Q: What does r2SCAN give for Cs2Pd2PtS4 in Fmmm (remark: doubtful: it includes the strain energy of another functional's geometry)?
A: The energy of mixing from Cs2Pt3S4 and Cs2Pd3S4 in the Fmmm structure is -3.748 meV/atom.